r²SCAN gives ScHfZr4Ge4 (P4/m) a field gradient Vzz (Ge) of 7.22 ×10²¹ V/m², a field gradient's asymmetry (Ge) of 0.02, a quadrupole coupling size (Ge) of 34.2 MHz and a highest NQR line (Ge) of 5.70 MHz.